V3Cr2C2N3 (space group R3m) was studied in DFT-PBEsol, where its volume equals 9 Å³ per atom.